First-principles data

## rhombohedral Al7NP6 in R3m, no. 160, at the lattice parameters of Ga7NP6
vdW-DF2 results
theoretical smallest direct gap: 0.873 eV